Computed values

| formula | symmetry | lab value | theory | result |
|---|---|---|---|---|
| V9Mo | C2/m | - | DFT (r2SCAN) | energy above hull 6 meV/atom; states at Fermi level 1.11 per eV per atom; unenhanced Sommerfeld coefficient 26.1 mJ/(mol K²) |
| Co3Cr3Te2O16 | Cm | - | r²SCAN+U | energy above hull 113 meV/atom; formation energy with spin-orbit coupling -1.439 eV/atom |
| PdAuF5 | C2/c | - | DFT (r2SCAN) | energy above hull 109 meV/atom |
| LiTe3 | P-3c1 | density 5.53 g/cm³ (trigonal, X-ray density) | r²SCAN+rVV10 | energy above hull 0.0 meV/atom; cohesive energy 2.73 eV/atom; density 5.56 g/cm³; formation energy with spin-orbit coupling -0.438 eV/atom |
| Ti2Mn3Fe | R-3m | - | DFT (r2SCAN) | energy above hull 50 meV/atom |
| BaTeSe4 | C2/c | - | r²SCAN+rVV10 | energy above hull 93 meV/atom |
| Ti2Co5ZnB2 | P4/mbm | - | DFT (r2SCAN) | energy above hull 20 meV/atom |
| Nb2CrMn3 | R-3m | - | DFT (r2SCAN) | energy above hull 48 meV/atom |
| V5Al8 | Cm | - | DFT (r2SCAN) | energy above hull 96 meV/atom |
| Na3Np2TcN6 | C2/m | - | DFT (r2SCAN) | energy above hull 72 meV/atom |
| Ba2ZnGa | R3m | - | r²SCAN+rVV10 | energy above hull 16 meV/atom; cohesive energy 2.62 eV/atom; states at Fermi level 0.56 per eV per atom; unenhanced Sommerfeld coefficient 5.32 mJ/(mol K²); density 4.36 g/cm³ |
| TiCoZn2 | P21/m | - | DFT (r2SCAN) | energy above hull 61 meV/atom |
| PdP4 | P21/c | - | DFT (r2SCAN) | energy above hull 58 meV/atom |
| Sm2Pd2In | P4/mbm | - | DFT (r2SCAN) | energy above hull 0.0 meV/atom |
| Y3AlO | Cmcm | - | DFT (r2SCAN) | energy above hull 30 meV/atom; states at Fermi level 0.45 per eV per atom; unenhanced Sommerfeld coefficient 5.35 mJ/(mol K²) |
| Hf4Zn2In5 | P2/m | - | DFT (r2SCAN) | energy above hull 12 meV/atom |